Calculated properties

When an N atom (in C6H18N3Zr; bonded to 2 C and Zr, and to Ga of the surface) of the adsorbed product of the step O-H* + Zr(NMe2)4 → O-Zr(NMe2)3* + HNMe2 on hydroxyl-terminated beta-Ga$_2$O$_3$ (010) surface carrying 5.8 OH/nm² at terminal sites and 5.8 OH/nm² at bridging sites (coverage 0.73 per nm²) is calculated with r²SCAN on r²SCAN+rVV10 geometries (remark: the product may have lower forms), the Bader charge of N (ground state) is -1.27 e, the Bader charge of N (with the core hole, counting its charge) is -1.21 e and the adsorbate's gain of Bader electrons with the core hole (which overstates the charge transfer) is 0.26.

When Ca on Ga's site next to interstitial Li in wurtzite GaN [P63mc] (charge 0) is calculated with r2SCAN, the Bader charge of N (one atom 0.2 Å from the defect's centre) is -1.72 e, the Bader charge of Ga (one atom 1.9 Å from the defect's centre) is 1.58 e, the Bader charge of Ga (mean over 2 atoms 2.0 Å from the defect's centre) is 1.58 e, the Bader charge of N (one atom 3.1 Å from the defect's centre) is -1.62 e, the Bader charge of N (mean over 2 atoms 3.2 Å from the defect's centre) is -1.66 e and the Bader charge of N (mean over 3 atoms 3.5 Å from the defect's centre) is -1.67 e.